Task: estimate the r²SCAN-D4/SMD//B3LYP-D4 result for Si–H bond scission by F⁻(aq) in the silicon model cluster SiH(SiH3)(OH)–H (1 M etchant, 3 more waters treated explicitly, associative channel) (remark: this method missed its lab check).
Answer: Gibbs free energy of the reactant complex relative to the separated reactants at 25 °C 14.6 kJ/mol, Gibbs free energy of the intermediate (adduct) relative to the separated reactants at 25 °C 30.9 kJ/mol, TS2 free energy referenced to the infinitely separated reactants (Si–H bond rupture and 2-fold H transfer, 25 °C) 61.7 kJ/mol and ΔG(separated reactants → product complex) at 25 °C -53.8 kJ/mol